First-principles data

RuIr5 (space group No. 65) | r2SCAN | density of electronic states g(E) within roughly 0.4 eV on either side of the Fermi level 0.845 states/eV per atom